PdCoSi2 [P2_1/m], +0.75% uniaxial strain parallel to [100] / DFT-PBE / maximum first-shell bond length around silicon 2.588 angstrom / mean lateral strain ε_lat -0.305 %
GeSi5N8 [Pm], -1% biaxial strain in the (001) plane / DFT-PBEsol / maximum first-shell bond length around silicon 1.756 angstrom / ε⊥ (normal to the (001) plane) 0.747 %
Ti2PdNiSi4 [Pm], +3.6% uniaxial strain parallel to [001] / DFT-PBEsol / maximum first-shell bond length around silicon 3.056 angstrom / mean lateral strain ε_lat -1.178 %
GeSi2N4 [Pm], -2% uniaxial strain parallel to [001] / DFT-PBE / maximum first-shell bond length around silicon 1.781 angstrom / mean lateral strain ε_lat 0.554 %